DFT results

Calculations on Cs2MnCdBr6 (space group P-3m1) (1 + 1 superlattice) with DFT-PBEsol (remark: doubtful) yield a hole mass (harmonic mean over directions) of 1.622 m_e.

Calculations on TaCo2 (space group No. 227) with DFT-PBEsol yield a net moment of 0.18 μB/atom.

With PET-OMat-S (machine-learned potential), we obtain for Ba2Co3Rh3Pb4 (space group No. 191) ((2,2) superlattice) a volume of 22.1 Å³/atom.

With DFT-HSE06, we obtain for Sr2CuO3 (space group Immm) a density of states within about 0.4 eV of the Fermi level of 0.089 states/eV per atom.

Calculations on ordered Hf0.5Ti0.5In0.5Al0.5 (space group No. 99) with DFT (LDA) (remark: doubtful: it includes the strain energy of another functional's geometry) yield an energy of formation of -0.31 eV/atom.

With HSE06+BSE, we obtain for zinc blende BP (space group No. 216) a median energy of the optical transitions of 6.157 eV.

Calculations on CrMoB3 (space group No. 38) ((1,1) superlattice) with DFT-PBEsol yield a computed band gap of 0.00 eV.

With DFT-r2SCAN, we obtain for ordered CuSi0.5Ge0.5AsTe (space group No. 160) ((1,1) superlattice) a computed band gap of 0.00 eV.